Relaxed structures from a DFT study of the etch step (*O)2Si(OH)2 + H2O(g) → (*O)Si(OH)3 + *OH (H2O breaking the Si-O back bond; once the site has reacted with 1 H2O) on amorphous Si2N2O with 1.7 NH2, 3.4 OH and 3.4 NH per nm²

They can include metastable forms, forms that only their symmetry keeps from distorting, and reference structures, such as a clean host or a free molecule. Many lattices were held, and may come from another functional. Learned potentials proposed many of the starting structures, and made any amorphous part.

A slab (27 H, 37 N, 21 O and 35 Si atoms), relaxed in r2SCAN+rVV10 with the first 43 atoms held:
120
Lattice="10.922 0 0 0.0679 10.7905 0 0 0 27.5" pbc="T T F"
H 0.708 9.594 6
H 10.115 7.177 6.79
N 0.896 10.101 6.853
H 7.609 5.787 6.981
H 4.85 7.588 7.139
H 3.106 3.447 7.18
H 0.412 4.178 7.151
H 6.426 8.573 7.28
H 3.903 5.499 7.486
H 7.761 3.693 7.649
O 9.733 1.228 7.785
H 4.053 0.94 7.923
N 7.094 8.241 7.956
Si 10.594 10.637 7.956
N 2.712 3.195 8.079
Si 4.576 6.609 8.206
Si 7.427 6.565 8.23
Si 10.137 7.73 8.165
N 9.49 9.339 8.226
N 7.232 0.273 8.261
Si 1.631 9.395 8.302
H 3.095 9.39 8.338
N 7.762 3.069 8.437
Si 1.142 3.917 8.402
H 6.286 0.528 8.525
Si 8.35 1.501 8.583
N 0.922 7.84 8.628
Si 3.59 1.934 8.909
Si 7.85 9.495 8.861
N 6.018 6.035 9.082
N 8.939 6.819 9.06
N 0.775 10.541 9.269
N 3.588 7.161 9.469
O 0.424 2.97 9.571
N 1.164 5.246 9.554
Si 1.85 6.815 9.665
O 4.874 2.335 9.835
O 2.588 1.441 10.069
Si 8.107 3.356 10.133
N 8.503 1.684 10.305
N 9.365 4.446 10.44
Si 9.002 6.091 10.548
Si 0.161 4.258 10.594
Si 1.457 0.441 10.608
N 7.634 9.661 10.615
Si 6.158 5.461 10.723
N 6.683 3.828 10.952
Si 3.839 7.173 11.186
Si 7.754 0.542 11.25
Si 5.556 2.574 11.309
O 10.34 6.601 11.289
N 2.108 7.258 11.346
O 2.459 10.041 11.272
N 7.517 6.316 11.367
O 4.788 5.876 11.491
N 0.411 1.033 11.873
N 6.273 1.124 11.991
O 4.42 8.366 12.134
Si 1.81 8.784 12.061
N 0.139 9.107 12.056
N 0.415 4.005 12.324
Si 7.949 9.224 12.332
O 4.635 3.359 12.372
Si 10.427 7.644 12.542
N 8.788 10.739 12.526
Si 10.453 10.606 12.661
Si 0.842 2.395 12.861
Si 7.996 6.435 12.996
N 8.826 7.925 12.954
N 2.47 2.176 13.237
Si 5.954 0.22 13.492
N 6.658 9.359 13.476
Si 3.655 3.35 13.639
Si 4.011 8.976 13.65
Si 10.75 5.079 13.689
N 8.988 5.187 13.728
N 0.371 6.747 13.69
N 2.329 8.68 13.705
N 4.352 10.681 13.771
O 3.137 4.803 14.117
N 6.841 6.454 14.229
O 0.039 2.107 14.285
O 10.658 10.436 14.294
Si 3.198 1.072 14.383
O 6.747 1.04 14.705
Si 6.438 8.077 14.73
Si 1.386 7.675 14.76
O 6.762 3.795 14.883
Si 7.722 5.125 14.939
N 4.153 2.382 14.951
N 4.769 8.209 14.959
N 0.577 4.573 15.145
Si 0.335 0.801 15.228
N 1.999 0.513 15.445
H 4.232 7.463 15.4
H 0.31 3.666 15.499
Si 2.212 5.014 15.477
H 10.765 9.07 15.473
Si 7.036 2.361 15.594
H 4.714 2.471 15.783
N 2.343 6.681 15.778
O 0.504 8.486 15.876
O 8.61 2.42 16.049
H 2.274 10.516 16.05
O 7.354 8.214 16.058
H 7.929 10.778 16.147
H 8.794 3.335 16.391
N 8.388 5.152 16.521
H 9.745 1.455 16.608
H 3.054 3.314 16.599
H 7.414 9.027 16.596
O 10.541 0.869 16.676
H 9.14 5.82 16.656
O 2.733 4.206 16.785
H 2.191 6.923 16.753
O 6.127 2.327 16.96
O 7.907 10.591 17.1
H 7.732 5.238 17.29
H 8.844 10.59 17.349
H 6.318 1.56 17.515

A slab (27 H, 37 N, 21 O and 35 Si atoms), relaxed in r2SCAN+rVV10 with the first 43 atoms held:
120
Lattice="10.922 0 0 0.0679 10.7905 0 0 0 27.5" pbc="T T F"
H 0.708 9.594 6
H 10.115 7.177 6.79
N 0.896 10.101 6.853
H 7.609 5.787 6.981
H 4.85 7.588 7.139
H 3.106 3.447 7.18
H 0.412 4.178 7.151
H 6.426 8.573 7.28
H 3.903 5.499 7.486
H 7.761 3.693 7.649
O 9.733 1.228 7.785
H 4.053 0.94 7.923
N 7.094 8.241 7.956
Si 10.594 10.637 7.956
N 2.712 3.195 8.079
Si 4.576 6.609 8.206
Si 7.427 6.565 8.23
Si 10.137 7.73 8.165
N 9.49 9.339 8.226
N 7.232 0.273 8.261
Si 1.631 9.395 8.302
H 3.095 9.39 8.338
N 7.762 3.069 8.437
Si 1.142 3.917 8.402
H 6.286 0.528 8.525
Si 8.35 1.501 8.583
N 0.922 7.84 8.628
Si 3.59 1.934 8.909
Si 7.85 9.495 8.861
N 6.018 6.035 9.082
N 8.939 6.819 9.06
N 0.775 10.541 9.269
N 3.588 7.161 9.469
O 0.424 2.97 9.571
N 1.164 5.246 9.554
Si 1.85 6.815 9.665
O 4.874 2.335 9.835
O 2.588 1.441 10.069
Si 8.107 3.356 10.133
N 8.503 1.684 10.305
N 9.365 4.446 10.44
Si 9.002 6.091 10.548
Si 0.161 4.258 10.594
Si 1.457 0.441 10.608
N 7.671 9.653 10.601
Si 6.161 5.459 10.733
N 6.685 3.822 10.95
Si 7.767 0.528 11.241
Si 3.83 7.167 11.185
Si 5.569 2.558 11.291
O 10.348 6.604 11.278
N 2.101 7.26 11.344
O 2.459 10.039 11.262
N 7.524 6.284 11.425
O 4.79 5.878 11.499
N 0.432 1.039 11.892
N 6.264 1.091 11.937
O 4.385 8.371 12.122
Si 1.815 8.788 12.063
N 0.143 9.117 12.075
N 0.437 4.022 12.311
Si 7.963 9.196 12.302
O 4.642 3.33 12.353
Si 10.441 7.639 12.539
N 8.786 10.733 12.54
Si 10.46 10.613 12.682
Si 0.844 2.42 12.867
N 8.843 7.913 12.945
Si 8.017 6.402 13.07
N 2.453 2.229 13.332
N 6.607 9.305 13.344
Si 5.903 0.157 13.401
Si 3.706 3.348 13.648
Si 3.999 8.97 13.646
Si 10.828 5.091 13.692
N 0.421 6.757 13.674
N 2.322 8.699 13.712
N 4.309 10.679 13.749
N 9.08 5.228 13.821
O 3.249 4.826 14.113
O 10.887 2.157 14.252
O 10.662 10.474 14.326
Si 3.219 1.103 14.427
H 7.552 1.102 14.52
N 7.027 6.559 14.45
O 6.623 0.896 14.685
Si 6.472 8.184 14.726
Si 1.406 7.681 14.763
N 4.793 8.195 14.923
N 4.265 2.387 14.964
N 0.695 4.57 15.115
Si 0.293 0.886 15.226
H 5.23 2.246 15.239
Si 8.185 5.535 15.305
H 4.279 7.453 15.394
H 10.807 9.119 15.443
N 1.967 0.623 15.49
H 0.397 3.694 15.515
Si 2.316 5.025 15.471
N 2.378 6.7 15.775
O 0.472 8.465 15.86
O 7.522 4.204 15.968
O 7.321 8.737 16.013
H 7.133 9.657 16.237
H 2.228 10.707 16.193
H 9.802 6.958 16.27
H 3.431 3.427 16.452
N 9.136 6.238 16.545
O 10.375 0.992 16.609
O 2.863 4.173 16.732
H 2.263 6.941 16.755
H 8.427 1.253 16.968
H 10.415 1.855 17.07
O 7.693 1.81 17.268
Si 8.009 3.396 17.305
H 9.946 4.435 17.272
H 8.605 6.598 17.332
O 9.646 3.521 17.453
O 7.183 4.104 18.512
H 7.185 3.662 19.363

A slab (27 H, 37 N, 21 O and 35 Si atoms), relaxed in r2SCAN+rVV10 with the first 43 atoms held:
120
Lattice="10.922 0 0 0.0679 10.7905 0 0 0 27.5" pbc="T T F"
H 0.708 9.594 6
H 10.115 7.177 6.79
N 0.896 10.101 6.853
H 7.609 5.787 6.981
H 4.85 7.588 7.139
H 3.106 3.447 7.18
H 0.412 4.178 7.151
H 6.426 8.573 7.28
H 3.903 5.499 7.486
H 7.761 3.693 7.649
O 9.733 1.228 7.785
H 4.053 0.94 7.923
N 7.094 8.241 7.956
Si 10.594 10.637 7.956
N 2.712 3.195 8.079
Si 4.576 6.609 8.206
Si 7.427 6.565 8.23
Si 10.137 7.73 8.165
N 9.49 9.339 8.226
N 7.232 0.273 8.261
Si 1.631 9.395 8.302
H 3.095 9.39 8.338
N 7.762 3.069 8.437
Si 1.142 3.917 8.402
H 6.286 0.528 8.525
Si 8.35 1.501 8.583
N 0.922 7.84 8.628
Si 3.59 1.934 8.909
Si 7.85 9.495 8.861
N 6.018 6.035 9.082
N 8.939 6.819 9.06
N 0.775 10.541 9.269
N 3.588 7.161 9.469
O 0.424 2.97 9.571
N 1.164 5.246 9.554
Si 1.85 6.815 9.665
O 4.874 2.335 9.835
O 2.588 1.441 10.069
Si 8.107 3.356 10.133
N 8.503 1.684 10.305
N 9.365 4.446 10.44
Si 9.002 6.091 10.548
Si 0.161 4.258 10.594
Si 1.458 0.44 10.608
N 7.649 9.651 10.605
Si 6.162 5.46 10.727
N 6.684 3.826 10.952
Si 7.76 0.532 11.235
Si 3.835 7.161 11.187
Si 5.564 2.566 11.299
O 10.341 6.593 11.293
N 2.105 7.249 11.347
O 2.46 10.034 11.261
N 7.522 6.307 11.388
O 4.786 5.863 11.491
N 0.42 1.031 11.885
N 6.268 1.103 11.939
N 0.139 9.101 12.039
O 4.41 8.353 12.133
Si 1.81 8.779 12.052
N 0.399 4.003 12.337
Si 7.959 9.22 12.315
O 4.65 3.319 12.391
Si 10.432 7.641 12.542
N 8.794 10.738 12.516
Si 10.457 10.595 12.659
Si 0.83 2.397 12.878
Si 8.01 6.433 13.022
N 8.834 7.928 12.956
N 2.451 2.195 13.274
Si 5.93 0.214 13.431
N 6.637 9.359 13.412
Si 4 8.985 13.638
Si 3.667 3.344 13.653
Si 10.754 5.086 13.717
N 0.375 6.752 13.698
N 2.323 8.681 13.698
N 4.331 10.69 13.718
N 8.994 5.191 13.781
O 3.178 4.82 14.098
O 0.014 2.078 14.314
N 6.869 6.504 14.273
O 10.666 10.412 14.284
Si 3.198 1.067 14.384
O 6.66 1.053 14.627
Si 6.443 8.138 14.697
O 6.837 3.776 14.848
Si 1.387 7.687 14.764
N 4.115 2.388 15
H 9.3 2.351 15.035
Si 7.704 5.156 15.004
N 4.777 8.248 14.956
N 0.632 4.564 15.145
Si 0.356 0.739 15.248
N 2.017 0.474 15.434
H 4.249 7.503 15.409
Si 7.105 2.311 15.529
Si 2.259 5.04 15.46
H 0.346 3.699 15.58
H 10.711 9.004 15.576
H 4.837 2.366 15.703
O 8.713 2.295 15.813
N 2.374 6.704 15.772
O 0.526 8.475 15.907
O 7.38 8.453 16.007
H 2.311 10.519 16.082
H 7.267 9.316 16.419
H 3.154 3.34 16.477
O 10.64 0.783 16.722
O 2.853 4.23 16.747
N 8.016 5.453 16.652
H 2.189 6.934 16.744
H 9.755 1.187 16.753
O 6.33 2.17 16.933
H 8.312 6.402 16.865
H 8.573 4.784 17.171
H 6.067 3.005 17.416
H 6.19 5.06 17.542
H 4.67 4.655 17.588
O 5.546 4.459 17.96

A slab (27 H, 37 N, 21 O and 35 Si atoms), relaxed in r2SCAN+rVV10 with the first 43 atoms held:
120
Lattice="10.922 0 0 0.0679 10.7905 0 0 0 27.5" pbc="T T F"
H 0.708 9.594 6
H 10.115 7.177 6.79
N 0.896 10.101 6.853
H 7.609 5.787 6.981
H 4.85 7.588 7.139
H 3.106 3.447 7.18
H 0.412 4.178 7.151
H 6.426 8.573 7.28
H 3.903 5.499 7.486
H 7.761 3.693 7.649
O 9.733 1.228 7.785
H 4.053 0.94 7.923
N 7.094 8.241 7.956
Si 10.594 10.637 7.956
N 2.712 3.195 8.079
Si 4.576 6.609 8.206
Si 7.427 6.565 8.23
Si 10.137 7.73 8.165
N 9.49 9.339 8.226
N 7.232 0.273 8.261
Si 1.631 9.395 8.302
H 3.095 9.39 8.338
N 7.762 3.069 8.437
Si 1.142 3.917 8.402
H 6.286 0.528 8.525
Si 8.35 1.501 8.583
N 0.922 7.84 8.628
Si 3.59 1.934 8.909
Si 7.85 9.495 8.861
N 6.018 6.035 9.082
N 8.939 6.819 9.06
N 0.775 10.541 9.269
N 3.588 7.161 9.469
O 0.424 2.97 9.571
N 1.164 5.246 9.554
Si 1.85 6.815 9.665
O 4.874 2.335 9.835
O 2.588 1.441 10.069
Si 8.107 3.356 10.133
N 8.503 1.684 10.305
N 9.365 4.446 10.44
Si 9.002 6.091 10.548
Si 0.161 4.258 10.594
Si 1.461 0.437 10.608
N 7.648 9.655 10.607
Si 6.162 5.461 10.727
N 6.684 3.827 10.953
Si 7.759 0.534 11.237
Si 3.836 7.159 11.188
Si 5.561 2.57 11.3
O 10.342 6.594 11.29
N 2.106 7.248 11.347
O 2.463 10.033 11.264
N 7.519 6.314 11.382
O 4.785 5.862 11.49
N 0.424 1.028 11.885
N 6.268 1.108 11.948
N 0.143 9.101 12.037
O 4.411 8.348 12.141
Si 1.814 8.777 12.057
N 0.401 3.995 12.335
Si 7.959 9.224 12.319
O 4.642 3.325 12.386
Si 10.433 7.642 12.539
N 8.795 10.744 12.519
Si 10.459 10.594 12.656
Si 0.842 2.391 12.878
Si 8.004 6.443 13.016
N 8.835 7.932 12.951
N 2.46 2.187 13.279
Si 5.923 0.204 13.43
N 6.642 9.361 13.42
Si 4.002 8.971 13.649
Si 3.668 3.344 13.655
Si 10.744 5.085 13.706
N 8.988 5.191 13.749
N 0.373 6.749 13.693
N 2.323 8.673 13.705
N 4.328 10.68 13.728
O 3.162 4.807 14.112
O 0.036 2.06 14.317
N 6.867 6.506 14.272
O 10.663 10.401 14.282
Si 3.203 1.064 14.393
O 6.64 1.041 14.646
O 6.793 3.784 14.72
Si 6.458 8.142 14.72
Si 1.386 7.671 14.766
H 9.406 2.364 14.92
N 4.131 2.385 14.997
Si 7.697 5.14 14.967
N 4.784 8.242 14.968
N 0.599 4.563 15.14
Si 0.353 0.717 15.256
Si 7.175 2.354 15.388
H 4.269 7.483 15.412
N 2.019 0.481 15.45
Si 2.233 5.015 15.472
H 0.313 3.698 15.572
H 10.708 8.986 15.566
H 4.852 2.406 15.696
O 8.763 2.39 15.657
N 2.363 6.682 15.774
O 0.522 8.463 15.908
O 7.402 8.429 16.015
H 2.308 10.502 16.072
H 7.486 9.322 16.397
H 3.142 3.325 16.498
N 8.047 5.304 16.624
O 10.647 0.712 16.732
H 2.191 6.916 16.748
H 9.683 0.649 16.842
O 2.762 4.181 16.761
O 6.487 2.274 16.895
H 8.15 6.271 16.919
H 8.815 4.752 16.987
H 6.581 3.101 17.387
O 8.027 10.759 17.446
H 7.347 0.727 17.509
H 8.15 10.433 18.343

A slab (27 H, 37 N, 21 O and 35 Si atoms), relaxed in r2SCAN+rVV10 with the first 43 atoms held:
120
Lattice="10.922 0 0 0.0679 10.7905 0 0 0 27.5" pbc="T T F"
H 0.708 9.594 6
H 10.115 7.177 6.79
N 0.896 10.101 6.853
H 7.609 5.787 6.981
H 4.85 7.588 7.139
H 3.106 3.447 7.18
H 0.412 4.178 7.151
H 6.426 8.573 7.28
H 3.903 5.499 7.486
H 7.761 3.693 7.649
O 9.733 1.228 7.785
H 4.053 0.94 7.923
N 7.094 8.241 7.956
Si 10.594 10.637 7.956
N 2.712 3.195 8.079
Si 4.576 6.609 8.206
Si 7.427 6.565 8.23
Si 10.137 7.73 8.165
N 9.49 9.339 8.226
N 7.232 0.273 8.261
Si 1.631 9.395 8.302
H 3.095 9.39 8.338
N 7.762 3.069 8.437
Si 1.142 3.917 8.402
H 6.286 0.528 8.525
Si 8.35 1.501 8.583
N 0.922 7.84 8.628
Si 3.59 1.934 8.909
Si 7.85 9.495 8.861
N 6.018 6.035 9.082
N 8.939 6.819 9.06
N 0.775 10.541 9.269
N 3.588 7.161 9.469
O 0.424 2.97 9.571
N 1.164 5.246 9.554
Si 1.85 6.815 9.665
O 4.874 2.335 9.835
O 2.588 1.441 10.069
Si 8.107 3.356 10.133
N 8.503 1.684 10.305
N 9.365 4.446 10.44
Si 9.002 6.091 10.548
Si 0.161 4.258 10.594
Si 1.459 0.439 10.609
N 7.65 9.652 10.605
Si 6.162 5.46 10.727
N 6.684 3.826 10.951
Si 7.762 0.531 11.235
Si 3.837 7.159 11.186
Si 5.567 2.565 11.298
O 10.343 6.594 11.29
N 2.107 7.249 11.347
O 2.462 10.035 11.265
N 7.519 6.31 11.386
O 4.783 5.858 11.49
N 0.419 1.029 11.885
N 6.271 1.103 11.94
N 0.144 9.101 12.041
O 4.417 8.349 12.134
Si 1.814 8.778 12.055
N 0.399 4 12.334
Si 7.959 9.22 12.316
O 4.655 3.312 12.397
Si 10.433 7.641 12.54
N 8.795 10.738 12.517
Si 10.457 10.593 12.66
Si 0.826 2.395 12.877
Si 8.008 6.432 13.023
N 8.835 7.928 12.95
N 2.449 2.19 13.271
Si 5.933 0.218 13.433
N 6.641 9.366 13.416
Si 3.662 3.339 13.647
Si 4.01 8.978 13.64
Si 10.742 5.086 13.707
N 0.376 6.751 13.696
N 2.332 8.673 13.7
N 4.334 10.688 13.719
N 8.991 5.187 13.758
O 3.165 4.811 14.094
O 0.014 2.071 14.314
N 6.891 6.517 14.293
O 10.662 10.405 14.287
Si 3.193 1.058 14.377
O 6.644 1.071 14.634
Si 6.457 8.146 14.709
Si 1.393 7.677 14.762
O 6.855 3.791 14.863
H 9.304 2.341 15.043
N 4.098 2.387 15.009
Si 7.731 5.169 15.027
N 4.787 8.249 14.962
N 0.614 4.561 15.134
Si 0.356 0.733 15.246
N 2.016 0.462 15.429
Si 2.238 5.024 15.449
H 4.271 7.493 15.412
Si 7.112 2.326 15.532
H 0.304 3.722 15.599
H 10.721 8.991 15.585
H 4.849 2.345 15.679
O 8.716 2.27 15.82
N 2.374 6.684 15.773
O 0.543 8.47 15.913
O 7.396 8.495 16.008
H 2.304 10.477 16.043
H 3.139 3.287 16.349
H 7.296 9.377 16.378
N 8.146 5.437 16.629
O 10.646 0.778 16.725
H 9.759 1.176 16.75
O 2.804 4.144 16.711
H 2.185 6.919 16.744
O 6.341 2.185 16.943
H 8.41 6.367 16.923
H 8.488 4.715 17.241
H 6.014 2.983 17.431
H 4.3 4.356 17.719
O 5.166 4.248 18.163
H 4.957 4.094 19.089

A slab (27 H, 37 N, 21 O and 35 Si atoms), relaxed in r2SCAN+rVV10 with the first 43 atoms held:
120
Lattice="10.922 0 0 0.0679 10.7905 0 0 0 27.5" pbc="T T F"
H 0.708 9.594 6
H 10.115 7.177 6.79
N 0.896 10.101 6.853
H 7.609 5.787 6.981
H 4.85 7.588 7.139
H 3.106 3.447 7.18
H 0.412 4.178 7.151
H 6.426 8.573 7.28
H 3.903 5.499 7.486
H 7.761 3.693 7.649
O 9.733 1.228 7.785
H 4.053 0.94 7.923
N 7.094 8.241 7.956
Si 10.594 10.637 7.956
N 2.712 3.195 8.079
Si 4.576 6.609 8.206
Si 7.427 6.565 8.23
Si 10.137 7.73 8.165
N 9.49 9.339 8.226
N 7.232 0.273 8.261
Si 1.631 9.395 8.302
H 3.095 9.39 8.338
N 7.762 3.069 8.437
Si 1.142 3.917 8.402
H 6.286 0.528 8.525
Si 8.35 1.501 8.583
N 0.922 7.84 8.628
Si 3.59 1.934 8.909
Si 7.85 9.495 8.861
N 6.018 6.035 9.082
N 8.939 6.819 9.06
N 0.775 10.541 9.269
N 3.588 7.161 9.469
O 0.424 2.97 9.571
N 1.164 5.246 9.554
Si 1.85 6.815 9.665
O 4.874 2.335 9.835
O 2.588 1.441 10.069
Si 8.107 3.356 10.133
N 8.503 1.684 10.305
N 9.365 4.446 10.44
Si 9.002 6.091 10.548
Si 0.161 4.258 10.594
Si 1.461 0.439 10.606
N 7.635 9.657 10.607
Si 6.16 5.46 10.725
N 6.683 3.827 10.952
Si 7.754 0.538 11.241
Si 3.838 7.167 11.187
Si 5.558 2.571 11.307
O 10.342 6.592 11.29
N 2.109 7.252 11.348
O 2.465 10.038 11.267
N 7.518 6.313 11.381
O 4.787 5.869 11.493
N 0.417 1.031 11.87
N 6.27 1.116 11.97
N 0.143 9.1 12.031
O 4.416 8.358 12.137
Si 1.815 8.781 12.057
N 0.413 3.999 12.327
Si 7.953 9.225 12.32
O 4.648 3.34 12.393
Si 10.431 7.644 12.535
N 8.794 10.737 12.512
Si 10.456 10.597 12.643
Si 0.841 2.388 12.868
N 8.832 7.93 12.949
Si 8.001 6.442 13.013
N 2.467 2.175 13.253
N 6.649 9.366 13.442
Si 5.95 0.225 13.473
Si 3.66 3.34 13.654
Si 10.753 5.078 13.69
N 8.99 5.187 13.74
N 0.369 6.749 13.691
N 2.33 8.679 13.705
Si 4.014 8.976 13.651
N 4.348 10.684 13.768
O 3.151 4.8 14.121
O 0.036 2.086 14.292
N 6.88 6.492 14.285
O 10.677 10.403 14.265
Si 3.19 1.064 14.396
O 6.734 1.062 14.663
Si 6.462 8.133 14.73
Si 1.386 7.676 14.758
O 6.778 3.802 14.927
N 4.129 2.379 14.985
Si 7.739 5.133 14.967
N 4.786 8.22 14.962
N 0.585 4.569 15.143
Si 0.323 0.762 15.217
H 4.268 7.454 15.391
N 1.988 0.495 15.455
H 0.332 3.65 15.478
Si 2.22 5.014 15.477
H 10.727 9.023 15.503
Si 7.058 2.336 15.587
H 4.746 2.425 15.778
N 2.347 6.683 15.774
O 0.504 8.475 15.888
O 8.634 2.405 16.04
O 7.394 8.411 16.032
H 2.262 10.484 16.041
H 8.817 3.316 16.39
H 7.453 9.29 16.446
H 9.719 1.447 16.54
N 8.422 5.154 16.543
O 10.478 0.807 16.645
H 3.113 3.337 16.57
H 9.187 5.807 16.675
H 2.199 6.926 16.748
O 2.743 4.206 16.784
O 6.174 2.257 16.968
H 7.778 5.225 17.323
H 8.928 10.767 17.358
H 6.433 1.491 17.5
O 7.996 10.632 17.618
H 8.045 10.168 18.46

A slab (27 H, 37 N, 21 O and 35 Si atoms), relaxed in r2SCAN+rVV10 with the first 43 atoms held:
120
Lattice="10.922 0 0 0.0679 10.7905 0 0 0 27.5" pbc="T T F"
H 0.708 9.594 6
H 10.115 7.177 6.79
N 0.896 10.101 6.853
H 7.609 5.787 6.981
H 4.85 7.588 7.139
H 3.106 3.447 7.18
H 0.412 4.178 7.151
H 6.426 8.573 7.28
H 3.903 5.499 7.486
H 7.761 3.693 7.649
O 9.733 1.228 7.785
H 4.053 0.94 7.923
N 7.094 8.241 7.956
Si 10.594 10.637 7.956
N 2.712 3.195 8.079
Si 4.576 6.609 8.206
Si 7.427 6.565 8.23
Si 10.137 7.73 8.165
N 9.49 9.339 8.226
N 7.232 0.273 8.261
Si 1.631 9.395 8.302
H 3.095 9.39 8.338
N 7.762 3.069 8.437
Si 1.142 3.917 8.402
H 6.286 0.528 8.525
Si 8.35 1.501 8.583
N 0.922 7.84 8.628
Si 3.59 1.934 8.909
Si 7.85 9.495 8.861
N 6.018 6.035 9.082
N 8.939 6.819 9.06
N 0.775 10.541 9.269
N 3.588 7.161 9.469
O 0.424 2.97 9.571
N 1.164 5.246 9.554
Si 1.85 6.815 9.665
O 4.874 2.335 9.835
O 2.588 1.441 10.069
Si 8.107 3.356 10.133
N 8.503 1.684 10.305
N 9.365 4.446 10.44
Si 9.002 6.091 10.548
Si 0.161 4.258 10.594
Si 1.456 0.441 10.609
N 7.65 9.668 10.599
Si 6.16 5.459 10.729
N 6.686 3.825 10.948
Si 3.829 7.164 11.182
Si 7.778 0.541 11.263
Si 5.568 2.569 11.292
O 10.349 6.598 11.279
N 2.1 7.252 11.344
O 2.457 10.034 11.253
N 7.523 6.282 11.418
O 4.793 5.879 11.498
N 0.429 1.037 11.888
N 6.291 1.137 12
O 4.386 8.369 12.112
Si 1.814 8.784 12.055
N 0.146 9.11 12.074
O 4.616 3.358 12.316
N 0.419 4.021 12.321
Si 7.967 9.197 12.289
Si 10.444 7.634 12.539
N 8.803 10.714 12.529
Si 10.469 10.608 12.689
Si 0.828 2.415 12.871
N 8.843 7.911 12.934
Si 8.012 6.404 13.058
N 2.446 2.228 13.309
N 6.601 9.313 13.321
Si 5.91 0.16 13.418
Si 3.688 3.356 13.612
Si 3.993 8.978 13.627
Si 10.814 5.084 13.715
N 0.417 6.747 13.68
N 2.322 8.691 13.702
N 4.3 10.684 13.697
N 9.062 5.241 13.856
O 3.224 4.83 14.087
O 10.892 2.152 14.263
O 10.693 10.477 14.325
Si 3.218 1.096 14.392
N 7.007 6.594 14.415
Si 6.457 8.207 14.696
O 6.659 0.745 14.788
Si 1.412 7.676 14.756
N 4.268 2.386 14.909
N 4.785 8.226 14.917
N 0.691 4.564 15.143
Si 0.318 0.89 15.251
H 5.195 2.28 15.293
Si 8.168 5.645 15.326
H 7.027 10.763 15.309
H 4.275 7.484 15.392
H 10.869 9.163 15.43
N 1.997 0.619 15.476
Si 2.32 5.024 15.464
H 0.391 3.694 15.555
N 2.388 6.696 15.774
H 7.603 1.604 15.91
O 0.48 8.463 15.851
O 7.281 8.88 15.945
O 7.397 4.437 16.061
H 2.279 10.742 16.209
H 9.83 7.067 16.274
H 3.377 3.353 16.36
H 7.915 8.28 16.388
N 8.981 6.559 16.518
O 10.559 1.003 16.695
O 8.047 1.947 16.718
O 2.953 4.173 16.698
H 2.263 6.946 16.75
H 9.625 1.303 16.754
Si 7.397 3.341 17.246
H 9.091 6.118 17.424
O 5.864 3.031 17.68
H 5.214 3.741 17.674
O 8.336 3.949 18.427
H 8.545 3.397 19.184
